Calculated properties

r2SCAN predicts that CaAg3Al2 intermetallic (P6/mmm) has an interband contribution to ε_2 at 3 eV of 7.3 and an interband contribution to ε_2 at 5 eV of 5.5.
r2SCAN predicts that ZrAg2Zn9 intermetallic (R-3m) has an interband contribution to ε_2 at 3 eV of 27 and an interband contribution to ε_2 at 5 eV of 5.4.
r2SCAN predicts that CaLa2Rh4As3 (P-4m2) has an interband contribution to ε_2 at 3 eV of 16 and an interband contribution to ε_2 at 5 eV of 7.9.
r2SCAN gives scandium platinum aluminum sulfide (Sc2PtAlS) (P4/nmm) an interband contribution to ε_2 at 3 eV of 9.2 and an interband contribution to ε_2 at 5 eV of 7.5.
r2SCAN gives YZr11 intermetallic (P6/mmm) an interband contribution to ε_2 at 0.5 eV of 119, an interband contribution to ε_2 at 0.75 eV of 64, an interband contribution to ε_2 at 1 eV of 45, an interband contribution to ε_2 at 1.25 eV of 32, an interband contribution to ε_2 at 1.5 eV of 28 and an interband contribution to ε_2 at 2 eV of 24.
r2SCAN predicts that Y2Pd3Ag2 intermetallic (C2/m) has an interband contribution to ε_2 at 0.5 eV of 49, an interband contribution to ε_2 at 0.75 eV of 41, an interband contribution to ε_2 at 1 eV of 26, an interband contribution to ε_2 at 1.25 eV of 18, an interband contribution to ε_2 at 1.5 eV of 15 and an interband contribution to ε_2 at 2 eV of 12.
r2SCAN predicts that Ta7Nb2Pd intermetallic (P-1) has an interband contribution to ε_2 at 3 eV of 15 and an interband contribution to ε_2 at 5 eV of 15.
r2SCAN predicts that Na6BaHg2 intermetallic (P4/mmm) has an interband contribution to ε_2 at 0.5 eV of 98, an interband contribution to ε_2 at 0.75 eV of 46, an interband contribution to ε_2 at 1 eV of 31, an interband contribution to ε_2 at 1.25 eV of 14, an interband contribution to ε_2 at 1.5 eV of 6.9 and an interband contribution to ε_2 at 2 eV of 2.3.
r2SCAN+rVV10 gives lanthanum yttrium telluride (LaYTe2) (R-3m) an interband contribution to ε_2 at 3 eV of 1.6 and an interband contribution to ε_2 at 5 eV of 10.
r2SCAN predicts that Zr2NiZn16 intermetallic (R3m) has an interband contribution to ε_2 at 3 eV of 23 and an interband contribution to ε_2 at 5 eV of 8.7.
r2SCAN gives La2Ni4CuGa3 intermetallic (P-4m2) an interband contribution to ε_2 at 0.5 eV of 82, an interband contribution to ε_2 at 0.75 eV of 47, an interband contribution to ε_2 at 1 eV of 32, an interband contribution to ε_2 at 1.25 eV of 22, an interband contribution to ε_2 at 1.5 eV of 22 and an interband contribution to ε_2 at 2 eV of 18.
r2SCAN gives Y2Pd7Al12 (P-6) an interband contribution to ε_2 at 0.5 eV of 80, an interband contribution to ε_2 at 0.75 eV of 49, an interband contribution to ε_2 at 1 eV of 40, an interband contribution to ε_2 at 1.25 eV of 27, an interband contribution to ε_2 at 1.5 eV of 20 and an interband contribution to ε_2 at 2 eV of 18.